Calculated properties

Q: What does MPB, on r2SCAN with the gap of HSE06 give for LiMgAs (space group F4̄3m)?
A: The minimum pitch between two waveguides at 532 nm is 475 nm.

Q: What does MPB, on r2SCAN with the gap of HSE06 give for Sr₂CaWO₆ (space group P2₁/c)?
A: The minimum pitch between two waveguides at 532 nm is 930 nm.

Task: estimate the MPB, on r2SCAN with the gap of HSE06 result for LiSi₂N₃ (space group Cmc2₁).
Answer: minimum pitch between two waveguides at 532 nm 994 nm

Task: estimate the MPB, on r2SCAN with the gap of HSE06 result for GaAl₂N₃ (space group Cmc2₁).
Answer: minimum pitch between two waveguides at 532 nm 858 nm

Task: estimate the MPB, on r2SCAN with the gap of HSE06 result for La₃BiO₆ (space group Ibca).
Answer: minimum pitch between two waveguides at 532 nm 818 nm

Q: What does MPB, on r2SCAN with the gap of HSE06 give for Mg3MoN4 (space group Pmn21)?
A: The minimum pitch between two waveguides at 532 nm is 673 nm.

Task: estimate the MPB, on r2SCAN with the gap of HSE06 result for MgGa₂SiN₄ (space group I4̄2m).
Answer: minimum pitch between two waveguides at 532 nm 822 nm